First-principles data

Q: What does HSE06 give for Na$_2$PdH$_6$ (Fm$\bar{3}$m)?
A: The conduction-band effective mass is 0.42 m_0.

Q: What does MS1 give for ordered Mg$_{0.5}$Zn$_{0.5}$Ge$_{0.5}$Si$_{0.5}$As$_2$ (I$\bar{4}$)?
A: The conduction-band effective mass is 0.10 m_0.

Q: What does rev-vdW-DF2 give for an isolated sheet of ordered As$_2$S$_{1.5}$Te$_{1.5}$ (Cm) (1 monolayer) (remark: doubtful)?
A: The conduction-band effective mass is 0.31 m_0.

Q: What does r2SCAN give for Cs$_2$CdPb (Cmcm)?
A: The conduction-band effective mass is 0.50 m_0.

Task: estimate the HISS result for MgCu$_2$SiSe$_3$Te (Cm).
Answer: conduction-band effective mass 0.19 m_0

Task: estimate the r²SCAN+rVV10 result for AuN2Se (P-1) (remark: doubtful).
Answer: conduction-band effective mass 0.86 m_0

Q: What does r²SCAN+D4 give for a sheet of Bi3Sb3S2Te7 (P1) (2 layers)?
A: The conduction-band effective mass is 0.24 m_0.

Q: What does r²SCAN+D4 give for Bi$_4$Se$_3$SCl$_4$ (Pm)?
A: The conduction-band effective mass is 0.39 m_0.

Q: What does r²SCAN+D3(BJ) give for an isolated sheet of ZnS$_2$C$_2$O$_6$F$_6$ (R$\bar{3}$) (2-layer-thick film)?
A: The conduction-band effective mass is 1.02 m_0.

Q: What does PBEsol give for K$_4$BiSb$_3$S$_4$Se$_4$ (Cm)?
A: The conduction-band effective mass is 0.20 m_0.

Task: estimate the LDA result for an isolated sheet of BiRhBr$_6$ (C2) (1 monolayer).
Answer: conduction-band effective mass 2.10 m_0

Task: estimate the r2SCAN result for MgAg$_2$GeS$_4$ (I$\bar{4}$).
Answer: conduction-band effective mass 0.22 m_0

Task: estimate the r²SCAN+D3(BJ)+SOC result for BaCuAs (I4$_1$md) (remark: doubtful: the gap is so narrow that the bands may be inverted).
Answer: conduction-band effective mass 0.10 m_0

Q: What does PBEsol give for ordered BeSn$_{0.5}$Ge$_{0.5}$P$_2$ (I$\bar{4}$)?
A: The conduction-band effective mass is 0.33 m_0.

Q: What does HISS give for Rb$_3$Na$_2$AuSb$_2$ (R$\bar{3}$m)?
A: The conduction-band effective mass is 0.19 m_0.

Task: estimate the PBEsol result for CaMgCu$_4$Si$_2$Se$_6$Te$_2$ (Cm).
Answer: conduction-band effective mass 0.14 m_0

Task: estimate the r²SCAN+D3(BJ)-ATM result for a sheet of Sn2O3 (C2/m) (1 layer) (remark: doubtful).
Answer: conduction-band effective mass 0.83 m_0

Task: estimate the EV93 result for Ag$_2$SiTe$_3$ (P2$_1$/c).
Answer: conduction-band effective mass 0.56 m_0

Q: What does HSE06 give for Li$_2$SnS$_2$Se (Cmc2$_1$)?
A: The conduction-band effective mass is 0.46 m_0.

Task: estimate the HSE06 result for Ag$_2$Al$_2$S$_3$O (C2).
Answer: conduction-band effective mass 0.30 m_0

Task: estimate the N12 result for PbCd3S4 (Cm).
Answer: conduction-band effective mass 0.49 m_0

Task: estimate the r2SCAN result for PbSrHfS$_4$ (Cmmm) (remark: doubtful).
Answer: conduction-band effective mass 0.27 m_0

Q: What does BEEF-vdW give for CdSn5S6 (C2/m)?
A: The conduction-band effective mass is 0.21 m_0.

Q: What does r2SCAN give for YHOSe (P2$_1$/m)?
A: The conduction-band effective mass is 1.51 m_0.